{"compound": "gaseous WF2Cl2⁻", "system": "doublet, anion of: dichlorodifluorotungsten", "method": "ωB97X-D3(BJ)", "Hirshfeld charge on W [e]": 0.16, "partial charge per F atom (Hirshfeld) [e]": -0.23, "partial charge per Cl atom (Hirshfeld) [e]": -0.35, "Hirshfeld spin population on the W atom": 0.85, "Hirshfeld spin population on each F atom": 0.00, "Hirshfeld spin population on each Cl atom": 0.08}
{"compound": "gaseous WSCl3⁺", "system": "singlet, cation of: trichlorosulfidotungsten", "method": "ωB97X-D3(BJ)", "Hirshfeld charge on W [e]": 0.62, "Hirshfeld charge on S [e]": 0.11, "partial charge per Cl atom (Hirshfeld) [e]": 0.09}
{"compound": "gaseous W(NH2)3⁻", "system": "triplet, anion of: triamidotungsten", "method": "ωB97X-D3(BJ)", "Hirshfeld charge on W [e]": -0.07, "Hirshfeld q(NH2) per ligand [e]": -0.31, "Hirshfeld spin population on the W atom": 1.90, "Hirshfeld spin on each NH2 group": 0.03}
{"compound": "gaseous WHCl2⁺", "system": "triplet, cation of: dichlorohydridotungsten", "method": "ωB97X-D3(BJ)", "Hirshfeld charge on W [e]": 0.79, "Hirshfeld charge on H [e]": -0.01, "partial charge per Cl atom (Hirshfeld) [e]": 0.11, "Hirshfeld spin population on the W atom": 1.96, "Hirshfeld spin population on the H atom": 0.01, "Hirshfeld spin population on each Cl atom": 0.01}
{"compound": "gaseous WCl4(OH)", "system": "name: tetrachloro(hydroxo)tungsten", "method": "ωB97X-D3(BJ)", "Hirshfeld charge on W [e]": 0.59, "lowest net atomic charge on Cl from Hirshfeld population analysis [e]": -0.21, "maximum Hirshfeld partial charge among the Cl atoms [e]": -0.09, "q_Hirshfeld(OH) [e]": -0.04, "Hirshfeld spin population on the W atom": 0.75, "minimum Cl atomic spin population (Hirshfeld)": 0.05}
{"compound": "gaseous W(SiMe3)F5", "system": "name: pentafluoro(trimethylsilyl)tungsten", "method": "ωB97X-D3(BJ)", "Hirshfeld charge on W [e]": 0.79, "Hirshfeld charge on the trimethylsilyl ligand [e]": 0.15, "lowest net atomic charge on F from Hirshfeld population analysis [e]": -0.20, "maximum Hirshfeld partial charge among the F atoms [e]": -0.18}
{"compound": "gaseous WF6(SMe2)⁻", "system": "doublet, in loosely held pieces, anion of: (dimethyl sulfide)hexafluorotungsten", "method": "ωB97X-D3(BJ)", "Hirshfeld charge on W [e]": 0.70, "lowest net atomic charge on F from Hirshfeld population analysis [e]": -0.29, "maximum Hirshfeld partial charge among the F atoms [e]": -0.24, "Hirshfeld spin population on the W atom": 0.78, "minimum F atomic spin population (Hirshfeld)": 0.00, "maximum Hirshfeld spin population on a single F atom": 0.05}
{"compound": "gaseous WH3", "system": "name: tungsten trihydride", "method": "ωB97X-D3(BJ)", "Hirshfeld charge on W [e]": 0.37, "partial charge per H atom (Hirshfeld) [e]": -0.12, "Hirshfeld spin population on the W atom": 2.92, "Hirshfeld spin population on each H atom": 0.03}
{"compound": "gaseous WMe", "system": "name: methyltungsten", "method": "ωB97X-D3(BJ)", "Hirshfeld charge on W [e]": 0.18, "total Hirshfeld charge of the methyl group [e]": -0.19, "Hirshfeld spin population on the W atom": 4.86, "integrated Hirshfeld spin density on the methyl group": 0.14}
{"compound": "gaseous WF5(NCO)⁺", "system": "doublet, cation of: pentafluoro(isocyanato)tungsten", "method": "ωB97X-D3(BJ)", "Hirshfeld charge on W [e]": 1.10, "lowest net atomic charge on F from Hirshfeld population analysis [e]": -0.10, "maximum Hirshfeld partial charge among the F atoms [e]": -0.06, "Hirshfeld charge on the isocyanato ligand [e]": 0.36, "Hirshfeld spin population on the W atom": 0.01, "minimum F atomic spin population (Hirshfeld)": 0.00}
{"compound": "gaseous WCl5(OH)⁺", "system": "doublet, cation of: pentachloro(hydroxo)tungsten", "method": "ωB97X-D3(BJ)", "Hirshfeld charge on W [e]": 0.66, "lowest net atomic charge on Cl from Hirshfeld population analysis [e]": 0.00, "maximum Hirshfeld partial charge among the Cl atoms [e]": 0.08, "q_Hirshfeld(OH) [e]": 0.05, "Hirshfeld spin population on the W atom": 0.01, "minimum Cl atomic spin population (Hirshfeld)": 0.00}
{"compound": "gaseous WF5(OiPr)⁺", "system": "doublet, cation of: pentafluoro(isopropoxo)tungsten", "method": "ωB97X-D3(BJ)", "remark": "the ion is at best metastable", "Hirshfeld charge on W [e]": 1.06, "lowest net atomic charge on F from Hirshfeld population analysis [e]": -0.14, "maximum Hirshfeld partial charge among the F atoms [e]": -0.08, "Hirshfeld partial charge of the isopropoxo ligand [e]": 0.53, "Hirshfeld spin population on the W atom": 0.01, "minimum F atomic spin population (Hirshfeld)": 0.00}
{"compound": "gaseous WHCl2⁻", "system": "quintet, anion of: dichlorohydridotungsten", "method": "ωB97X-D3(BJ)", "Hirshfeld charge on W [e]": -0.01, "Hirshfeld charge on H [e]": -0.17, "lowest net atomic charge on Cl from Hirshfeld population analysis [e]": -0.42, "maximum Hirshfeld partial charge among the Cl atoms [e]": -0.40, "Hirshfeld spin population on the W atom": 3.62, "Hirshfeld spin population on the H atom": 0.06}
{"compound": "gaseous WF⁺", "system": "quintet, cation of: tungsten monofluoride", "method": "ωB97X-D3(BJ)", "Hirshfeld charge on W [e]": 1.09, "Hirshfeld charge on F [e]": -0.09, "Hirshfeld spin population on the W atom": 3.92, "Hirshfeld spin population on the F atom": 0.08}
{"compound": "gaseous W(OH)⁻", "system": "quintet, anion of: hydroxotungsten", "method": "ωB97X-D3(BJ)", "Hirshfeld charge on W [e]": -0.67, "q_Hirshfeld(OH) [e]": -0.33, "Hirshfeld spin population on the W atom": 3.90, "Hirshfeld spin density on the hydroxide ligand": 0.10}
{"compound": "gaseous W(CO)5(N2)", "system": "name: pentacarbonyl(dinitrogen)tungsten", "method": "ωB97X-D3(BJ)", "Hirshfeld charge on W [e]": 0.03, "Hirshfeld q_min(CO ligand) [e]": -0.06, "highest Hirshfeld charge on any carbonyl ligand [e]": -0.01, "Hirshfeld charge on the dinitrogen ligand [e]": 0.06}
{"compound": "gaseous WSF4", "system": "name: tetrafluorosulfidotungsten", "method": "ωB97X-D3(BJ)", "Hirshfeld charge on W [e]": 0.82, "Hirshfeld charge on S [e]": -0.08, "partial charge per F atom (Hirshfeld) [e]": -0.19}
{"compound": "gaseous WOCl2⁺", "system": "doublet, cation of: dichlorooxotungsten", "method": "ωB97X-D3(BJ)", "Hirshfeld charge on W [e]": 0.95, "Hirshfeld charge on O [e]": -0.16, "partial charge per Cl atom (Hirshfeld) [e]": 0.10, "Hirshfeld spin population on the W atom": 0.97, "Hirshfeld spin population on the O atom": -0.02, "Hirshfeld spin population on each Cl atom": 0.02}
{"compound": "gaseous WCl", "system": "name: tungsten monochloride", "method": "ωB97X-D3(BJ)", "Hirshfeld charge on W [e]": 0.23, "Hirshfeld charge on Cl [e]": -0.23, "Hirshfeld spin population on the W atom": 4.83, "Hirshfeld spin population on the Cl atom": 0.17}
{"compound": "gaseous WOI⁺", "system": "triplet, cation of: iodooxotungsten", "method": "ωB97X-D3(BJ)", "Hirshfeld charge on W [e]": 0.95, "Hirshfeld charge on O [e]": -0.16, "Hirshfeld charge on I [e]": 0.21, "Hirshfeld spin population on the W atom": 1.95, "Hirshfeld spin population on the O atom": -0.06, "Hirshfeld spin population on the I atom": 0.11}
{"compound": "gaseous WCp⁺", "system": "quintet, cation of: (cyclopentadienyl)tungsten", "method": "ωB97X-D3(BJ)", "remark": "a ground state's spin is unsure; the ion may have a lower form", "Hirshfeld charge on W [e]": 0.61, "Hirshfeld charge of the cyclopentadienyl ligand [e]": 0.39, "Hirshfeld spin population on the W atom": 3.66, "integrated spin density on the cyclopentadienyl moiety (Hirshfeld partitioning)": 0.33}
{"compound": "gaseous W(CO)(N2)⁻", "system": "doublet, anion of: carbonyl(dinitrogen)tungsten", "method": "ωB97X-D3(BJ)", "Hirshfeld charge on W [e]": -0.30, "Hirshfeld charge of the carbonyl ligand [e]": -0.45, "Hirshfeld charge on the dinitrogen ligand [e]": -0.25, "Hirshfeld spin population on the W atom": 0.66, "carbonyl ligand Hirshfeld spin population": -0.03, "Hirshfeld spin population on the dinitrogen ligand": 0.36}
{"compound": "gaseous WOF4(NHMe2)⁻", "system": "doublet, anion of: (dimethylamine)tetrafluorooxotungsten", "method": "ωB97X-D3(BJ)", "Hirshfeld charge on W [e]": 0.60, "Hirshfeld charge on O [e]": -0.40, "lowest net atomic charge on F from Hirshfeld population analysis [e]": -0.32, "maximum Hirshfeld partial charge among the F atoms [e]": -0.30, "Hirshfeld charge on the dimethylamine ligand [e]": 0.04, "Hirshfeld spin population on the W atom": 0.83}
{"compound": "gaseous WCpH2", "system": "name: (cyclopentadienyl)dihydridotungsten", "method": "ωB97X-D3(BJ)", "remark": "a ground state's spin is unsure", "Hirshfeld charge on W [e]": 0.27, "Hirshfeld charge of the cyclopentadienyl ligand [e]": 0.07, "net Hirshfeld charge on each monatomic H ligand of the central W [e]": -0.17, "Hirshfeld spin population on the W atom": 2.61, "integrated spin density on the cyclopentadienyl moiety (Hirshfeld partitioning)": 0.31, "unpaired spin population on each terminal H of the central W from Hirshfeld analysis": 0.04}